First-principles data

r2SCAN+rVV10 gives Ta(NMe2)5 adsorbed on fluorinated monoclinic HfO2(-111), with 18.3 F per nm² (molecularly adsorbed at 0.76 per nm²) (remark: the surface is metastable, as it has a lower form; a bond of the surface opens) a shortest bond from adsorbate N to surface Hf of 2.28 Å, a largest adsorption-induced change in Ta-N bond length of 0.217 Å, a largest adsorption-induced change in C-N bond length of 0.044 Å and a largest adsorption-induced change in C-H bond length of -0.014 Å.